## clean (2 × 1) Si(001) surface, band of the bend of SiH bonded to two Cl and Ge (the higher in wavenumber of 2 such; one mode per cell) at the reacting site after the step SiH2Cl2(g) → SiHCl2* + H* (at the two atoms of one dimer (bare Ge and bare Ge)), 2.4 nm² surface cell
rev-vdW-DF2 results
remark: the product may have lower forms
harmonic vibrational wavenumber ν̃: 744 cm-1